amorphous SiO2 with a surface OH density of 4.1 nm⁻², etch step (*O)3SiF + HCl(g) + NH3(g) → (*O)2SiClF + *OH + NH3(g) (HCl breaking the Si-O back bond, with NH3 as the proton's relay), at the Si that starts bonded to F at 1.58, O at 1.60, O at 1.61 and O at 1.63 Å, whose 1.63 Å bond breaks, 1.45 nm² cell
functional: transition-state theory on RPBE//r2SCAN+rVV10
remark: r2SCAN+rVV10 missed its lab check on barriers; a higher saddle may lie on the way; a proton is already shared or passed in the adsorbed state; one patch of a glass that a learned potential made; one site of one small amorphous model; the reference surface relaxed to a lower form; the saddle covers only a later part of the step; the surface is metastable, as it has a lower form
log base 10 of the per-second reaction rate constant of the adsorbed species at 25 °C: -10.2
log base 10 of the per-second reaction rate constant of the adsorbed species at 250 °C: -0.4
log base 10 of the per-second reaction rate constant of the adsorbed species at 600 °C: 4.9

clean Ge(001)-(2×1) apart from the reaction site, reaction Ga(CH3)2* → GaCH3* + CH3* (decomposition of an adsorbed fragment; the group's CH3 moves to a surface Ge atom that is three or more bonds from its site, and its Ga atom bonds to a surface Ge atom that is bonded to its site) at neighbouring atoms of two dimers in one row (Ge-Ga(CH3)2 and Ge-CH3), 2.56 nm² cell
functional: transition-state theory on rev-vdW-DF2//r2SCAN+rVV10
remark: r2SCAN+rVV10 missed its lab check on barriers; a lower path may exist; the surface rearranged as it relaxed
log10(k/s⁻¹) at 300 °C: 6.1
log10(k/s⁻¹) at 400 °C: 6.9
log10(k/s⁻¹) at 500 °C: 7.5